Mg4 Mo1 N2 O3 (P6<sub>3</sub>/mmc, No. 194); DFT (r2SCAN); ρ<sub>calc</sub> 4.76 g/cc; energy above the convex hull of competing phases 4 meV atom⁻¹; cohesive energy 5.26 eV/atom
intermetallic FeNi<sub>5</sub> (C2/m, No. 12); DFT (r2SCAN); ρ<sub>calc</sub> 9.02 g/cc; energy above the convex hull of competing phases 30 meV atom⁻¹; cohesive energy 4.71 eV/atom; DOS at E<sub>F</sub> 0.80 per eV per atom
As1 Cd1 Sb1 Sr1 (Pnma, No. 62); DFT (r2SCAN); ρ<sub>calc</sub> 5.97 g/cc; energy above the convex hull of competing phases 43 meV atom⁻¹; cohesive energy 2.82 eV/atom; DOS at E<sub>F</sub> 0.045 per eV per atom
Br1 I3 Ta1 (Cm, No. 8); r2SCAN+rVV10; ρ<sub>calc</sub> 6.14 g/cc; cohesive energy 3.50 eV/atom
copper aluminum chloride CuAlCl<sub>4</sub> (P-42c, No. 112); r2SCAN+rVV10; ρ<sub>calc</sub> 2.75 g/cc; energy above the convex hull of competing phases 7 meV atom⁻¹; cohesive energy 3.63 eV/atom
CaCO3 (Pnma); DFT (r2SCAN); ρ<sub>calc</sub> 2.68 g/cc; energy above the convex hull of competing phases 13 meV atom⁻¹; cohesive energy 6.06 eV/atom; vs expt.: density = 2.931 g/cm³ (aragonite); CaCO3 (R-3c): cohesive energy = 2850 kJ/mol, or 5.908 eV per atom (standard enthalpy of atomisation)
MgNbI6 (F222); r2SCAN+rVV10; ρ<sub>calc</sub> 5.01 g/cc; cohesive energy 2.93 eV/atom; DOS at E<sub>F</sub> 0.139 per eV per atom
F5 Li1 N1 Tc1 (P-1, No. 2); DFT (r2SCAN); ρ<sub>calc</sub> 3.17 g/cc; cohesive energy 4.39 eV/atom